Computed values

GGA-PBE predicts that HfSiO4 [C2] (remark: doubtful) has a hole effective mass (harmonic mean over directions) of 2.183 m_0.
rev-vdW-DF2 gives ordered SnS0.5Se0.5 [Pmn2_1] (+0.5% axial strain in the [001] direction) a hole effective mass (harmonic mean over directions) of 0.250 m_0, an E_strain of 0.041 meV atom⁻¹ and a uniaxial normal stress (compression negative) of 0.105 GPa.
r²SCAN gives Mg2Cd2ZnHgTe6 [C2] (under biaxial strain of +1% in the (100) plane, other dimensions fixed) a hole effective mass (harmonic mean over directions) of 0.259 m_0, an E_strain of 1.789 meV atom⁻¹ and an average of the two in-plane principal stresses (tension taken as positive) of 0.835 GPa.
optB88-vdW predicts that YTaBr7Cl [P1] ((100) in-plane biaxial strain of -2.4%) (remark: doubtful) has a hole effective mass (harmonic mean over directions) of 2.197 m_0.
GGA-PBEsol gives Mg3ZnO4 [P3m1] (+3% biaxial strain in the (11-20) plane) a hole effective mass (harmonic mean over directions) of 0.998 m_0, an E_strain of 11.38 meV atom⁻¹ and an average of the two in-plane principal stresses (tension taken as positive) of 5.428 GPa.
DFT-LDA predicts that ordered Mg0.6Zn0.4O [R-3m] (external pressure of 8 GPa) has a hole effective mass (harmonic mean over directions) of 1.154 m_0.
r2SCAN+D3(BJ) predicts that Rb2CaH2Cl2 [P4/mmm] (remark: doubtful) has a hole effective mass (harmonic mean over directions) of 2.177 m_0.
GLLB-SC predicts that chalcopyrite silver gallium telluride has a hole effective mass (harmonic mean over directions) of 0.141 m_0.
r²SCAN predicts that YIn4N5 [I4/m] has a hole effective mass (harmonic mean over directions) of 0.571 m_0.
DFT-LDA gives K5AgTe3 [P-62m] (remark: doubtful) a hole effective mass (harmonic mean over directions) of 2.489 m_0.
r²SCAN gives ScBi2FeO6 [R3] (remark: not the ground state; doubtful) a hole effective mass (harmonic mean over directions) of 1.616 m_0.
r²SCAN predicts that La2TiO5 [Pnma] (+1% biaxial strain in the (001) plane) has a hole effective mass (harmonic mean over directions) of 2.619 m_0.
GGA-PBEsol predicts that ZnSe (zinc(II) selenide) [R3m] has a hole effective mass (harmonic mean over directions) of 0.232 m_0. In experiments on ZnSe (zincblende, F-43m), the hole mass is 0.6 m_e.
GGA-PBE predicts that GaAlO3 [Cm] ((001) in-plane biaxial strain of -1%) has a hole effective mass (harmonic mean over directions) of 3.229 m_0, an E_strain of 2.431 meV atom⁻¹ and an average of the two in-plane principal stresses (tension taken as positive) of -3.461 GPa.
PBEsol+D3 predicts that lonsdaleite (carbon) [P6_3/mmc] (external pressure of 4 GPa) has a hole effective mass (harmonic mean over directions) of 0.453 m_0. Experimentally, C (diamond, Fd-3m) has a hole mass of 1.1 m_e (single crystal, 1e+16 carriers per cm³, 300 K, type IIb, p-type, optical).
SCAN predicts that ScNbO4 [Cmmm] (+1.2% shear strain between [100] and [001]) has a hole effective mass (harmonic mean over directions) of 2.026 m_0, an E_strain of 0.719 meV atom⁻¹ and a shear stress σs of 1.641 GPa.
GGA-PBEsol predicts that CSi5N8 [I-4] (remark: doubtful) has a hole effective mass (harmonic mean over directions) of 1.408 m_0.
GGA-PBE gives KInBr2 [P-3m1] (remark: doubtful) a hole effective mass (harmonic mean over directions) of 1.613 m_0.
DFT-LDA gives Cu2S [P43212] (-0.5% uniaxial strain along [110]) (remark: doubtful) a hole effective mass (harmonic mean over directions) of 1.060 m_0. Measurements on unstrained Cu2S (phase not stated) find a hole mass of 0.7 m_e (300 K).
r²SCAN gives ordered Zn3Ga0.5Al1.5O6 [Cm] (under biaxial strain of +2% in the (001) plane, other dimensions fixed) a hole effective mass (harmonic mean over directions) of 1.302 m_0, an E_strain of 10.06 meV atom⁻¹ and an average of the two in-plane principal stresses (tension taken as positive) of 7.502 GPa.
r²SCAN gives ordered SnZr0.5Ti0.5O3 [Pmm2] (remark: doubtful) a hole effective mass (harmonic mean over directions) of 0.514 m_0.
PBE+D3(BJ) predicts that ordered GaSe0.5S0.5 [P3m1] (+2% axial strain in the [1-100] direction) has a hole effective mass (harmonic mean over directions) of 0.285 m_0, an E_strain of 2.439 meV atom⁻¹ and a uniaxial normal stress (compression negative) of 1.797 GPa.
GGA-PBEsol gives Rb2BiCuCl6 [Fm-3m] a hole effective mass (harmonic mean over directions) of 0.429 m_0.
TPSS predicts that SnWO5 [Pmn2_1] has a hole effective mass (harmonic mean over directions) of 2.389 m_0.
AM05 predicts that ordered Mg0.5Zn0.5F2 [Cmmm] (remark: doubtful) has a hole effective mass (harmonic mean over directions) of 2.072 m_0.
GGA-PBE gives Sr2ZrPbO6 [Fm-3m] (constrained to the Ba2ZrPbO6 lattice) (remark: doubtful) a hole effective mass (harmonic mean over directions) of 1.306 m_0.
GLLB-SC predicts that ordered Ge0.25Si0.75 [P3m1] has a hole effective mass (harmonic mean over directions) of 0.226 m_0.
GGA-PBE gives ZrSiO4 (zirconium orthosilicate) [Pmma] (remark: doubtful) a hole effective mass (harmonic mean over directions) of 1.553 m_0.
GGA-PBE predicts that ordered Ge1.5Si1.5N4 [P-6] (remark: doubtful) has a hole effective mass (harmonic mean over directions) of 4.541 m_0.
GGA-PBE predicts that BiNbO4 (bismuth niobate) [Cmmm] has a hole effective mass (harmonic mean over directions) of 0.382 m_0.
DFT-LDA predicts that MgCd2Zn3O6 [Cm] ((100) in-plane biaxial strain of +2.4%) has a hole effective mass (harmonic mean over directions) of 0.364 m_0.
GGA-PBEsol gives Li2SiO3 (lithium metasilicate) [Cmc2_1] (under biaxial strain of -3.6% in the (001) plane, other dimensions fixed) a hole effective mass (harmonic mean over directions) of 2.549 m_0 and an average of the two in-plane principal stresses (tension taken as positive) of -8.294 GPa.